Simulation summary

amorphous InGaZnO4 with 6.9 OH per nm², reaction O-H* + HfCl4 → O-HfCl3* + HCl at a full inhibitor layer of butanethiol (bound by BuSH + OH* → C4H9S* + H2O; 5.2 per nm²), less one molecule per cell,, 1.16 nm² cell by rev-vdW-DF2//r2SCAN+rVV10 (remark: not checked against measurements; one patch of a glass that a learned potential made; the separated products may be too high; the slab has a lower form) → reaction energy from the separated reactants to the separated products -0.07 eV
alpha-quartz SiO2 (P3221), Ir on Si's site, net spin 0 μB at charge +1 and 1 μB at charge 0, in a metastable form at charge 0 by DD-r2SCAN (remark: a lower electronic state was found; such values missed their lab check) → vertical photoluminescence energy for electron capture at charge +1 5.11 eV, vertical photoionization energy for electron emission from charge state 0 8.18 eV, vertical emission energy for radiative hole capture at charge state 0 2.40 eV, vertical photoionisation energy for hole release from charge state +1 5.47 eV